{"compound": "MgScAlHfO6", "space_group": "R3, #146", "method": "DFT-r2SCAN", "atomic volume [Å^3/atom]": 11}
{"compound": "yttrium platinum arsenide (Y2PtAs2)", "space_group": "P63/mmc, #194", "method": "DFT-r2SCAN", "mass density [g/cm³]": 7.83, "E_hull (compound itself excluded from the hull) [meV per atom]": 13, "cohesive energy Ec [eV/atom]": 5.47, "electronic DOS g(EF) [per eV per atom]": 0.20}
{"compound": "manganese iron fluoride (MnFeF6)", "space_group": "P-3, #147", "method": "DFT-HSE06", "computed Eg (direct) [eV]": 3.34, "mass density [g/cm³]": 3.02, "E_hull (compound itself excluded from the hull) [meV per atom]": 11}
{"compound": "AgGaTe2", "space_group": "I-42d", "method": "DFT-r2SCAN", "formation energy from the elements [eV/atom]": -0.3, "measured": "formation enthalpy -140.2 kJ/mol, or -0.3633 eV/atom"}
{"compound": "CsCl-type strontium monotelluride", "method": "PBEsol, harmonic", "softest optical mode frequency at q = 0 in GGA-PBEsol (negative if unstable) [1/cm]": 79, "highest zone-centre vibrational frequency in PBEsol neglecting LO–TO splitting [1/cm]": 79, "lowest phonon frequency at cell-doubling q-points (PBEsol, negative if imaginary) [1/cm]": -53, "PBEsol minimum phonon frequency ω_min (negative if imaginary, otherwise set to 0) [1/cm]": -53, "upper edge of the PBEsol phonon spectrum [1/cm]": 150}
{"compound": "vanadium silicide (V4Si)", "space_group": "P213, #198", "method": "DFT-r2SCAN", "formation energy from the elements [eV/atom]": -0.2}
{"compound": "BaSiBi2", "space_group": "P-1, #2", "method": "DFT-r2SCAN", "remark": "the magnetic order is undecided", "site magnetic moment (max.) [μ_B]": 0.09, "Js [T]": 0.00, "absolute value of the spin polarization at EF [%]": 9}
{"compound": "sodium nickel aluminum oxide (Na10Ni7Al12O36)", "space_group": "C2/m, #12", "method": "DFT-HSE06", "computed Eg (direct) [eV]": 3.27, "mass density [g/cm³]": 3.92, "E_hull (compound itself excluded from the hull) [meV per atom]": 58}
{"compound": "barium copper selenide (Ba2Cu2Se3)", "space_group": "Imm2, #44", "method": "DFT-r2SCAN", "formation energy from the elements [eV/atom]": -1.4}
{"compound": "Li7O3", "space_group": "P63/mmc", "method": "DFT-r2SCAN", "atomic volume [Å^3/atom]": 10}
{"compound": "cesium lead cadmium oxide (Cs2PbCdO4)", "space_group": "I-4, #82", "method": "GW (G0W0 from HSE06)", "computed band gap [eV]": 3.2}
{"compound": "cesium thallium iodide (Cs3TlI4)", "space_group": "R-3m, #166", "system": "(01-18) slab", "method": "r²SCAN+rVV10", "γ_surf [J/m2]": 0.1}
{"compound": "Ni6CoMn8O23F", "space_group": "P1", "method": "DFT-HSE06", "formation energy from the elements [eV/atom]": -1.6}
{"compound": "MoMnRuIr5", "space_group": "Amm2", "system": "double counting: fixed, bands: r2scan, kelvin: 600", "method": "r²SCAN+DMFT at 600 K with a fixed double counting", "relative DMFT spectral weight of the magnetic ions at the poorer gap edge (taken as 0 for no gap or a gap set by a wide band) [%]": 0.00}
{"compound": "lanthanum manganese nitride (La3Mn2N6)", "space_group": "I4/mmm, #139", "system": "(118) slab", "method": "DFT-r2SCAN", "work function φ [eV]": 2.6}
{"compound": "Al2IrO5", "space_group": "C2/c", "method": "DFT-r2SCAN", "computed Eg (direct) [eV]": 0.67}
{"compound": "calcium nickel phosphide (CaNi4P2)", "space_group": "P42/mnm, #136", "system": "(201) slab, non-spin-polarized", "method": "DFT-r2SCAN", "work function φ [eV]": 3.9}
{"compound": "manganese rhodium boride (Mn3RhB)", "space_group": "Pm-3m, #221", "method": "DFT-r2SCAN", "mass density [g/cm³]": 7.26, "E_hull (compound itself excluded from the hull) [meV per atom]": 407, "cohesive energy Ec [eV/atom]": 4.28, "electronic DOS g(EF) [per eV per atom]": 0.68}
{"compound": "W-Fe-Bi compound WFeBi2", "space_group": "P-3m1, #164", "method": "r²SCAN+rVV10", "mass density [g/cm³]": 11.04, "E_hull (compound itself excluded from the hull) [meV per atom]": 73, "cohesive energy Ec [eV/atom]": 4.53, "electronic DOS g(EF) [per eV per atom]": 0.35}
{"compound": "CdZnSnSb2Se(01-11)", "space_group": "P3m1, #156", "method": "r²SCAN+rVV10", "γ_surf [J/m2]": 0.6}
{"compound": "zinc chromium telluride (ZnCr2Te4)", "space_group": "Fd-3m, #227", "method": "DFT-r2SCAN", "mass density [g/cm³]": 6.09, "E_hull (compound itself excluded from the hull) [meV per atom]": -4, "cohesive energy Ec [eV/atom]": 3.00}
{"compound": "tungsten boride (W3B)", "space_group": "R-3c, #167", "system": "(10-14) slab", "method": "DFT-r2SCAN", "γ_surf [J/m2]": 2.7}
{"compound": "radium oxide (RaO)", "space_group": "Fm-3m, #225", "method": "DFT-r2SCAN", "mass density [g/cm³]": 8.54, "cohesive energy Ec [eV/atom]": 4.68}
{"compound": "Ru2VSi", "space_group": "Fm-3m", "method": "DFT-r2SCAN", "rigidity modulus [GPa]": 149, "Young's modulus (Y) [GPa]": 379}
{"compound": "manganese scandium oxide (MnSc2O4)", "space_group": "Fd-3m, #227", "method": "r²SCAN+U", "net magnetic moment per magnetic atom with unconstrained spin directions [μ_B]": 0.00}
{"compound": "GeSi2O6", "space_group": "C2", "method": "DFT-r2SCAN", "electronic dielectric permittivity εel (r2SCAN meta-GGA)": 2.54}
{"compound": "LiBaSr2Sc2GaAs2O5(151)", "space_group": "Cmme, #67", "method": "DFT-r2SCAN", "remark": "may be polar", "γ_surf [J/m2]": 1.0}
{"compound": "double perovskite Ca2CrOsO6", "method": "DFT-r2SCAN", "mass density [g/cm³]": 6.25, "E_hull (compound itself excluded from the hull) [meV per atom]": -35, "cohesive energy Ec [eV/atom]": 5.72}
{"compound": "Nb28V2Si5", "space_group": "C2/m", "system": "no spin", "method": "DFT-r2SCAN", "formation energy from the elements [eV/atom]": -0.2}
{"compound": "Ba2Sr2MnFeTa2O12", "space_group": "C2/m, #12", "method": "DFT-r2SCAN", "atomic volume [Å^3/atom]": 13}
{"compound": "platinum titanium oxide (Pt2TiO6)", "space_group": "Cmmm, #65", "method": "DFT-HSE06", "computed Eg (direct) [eV]": 1.00, "computed electronic band gap Eg with SOC included [eV]": 1.08, "mass density [g/cm³]": 9.31, "E_hull (compound itself excluded from the hull) [meV per atom]": 23}
{"compound": "bismuth beryllium ruthenium oxide (BiBeRuO5)", "space_group": "P-1, #2", "method": "DFT-r2SCAN", "formation energy from the elements [eV/atom]": -1.6}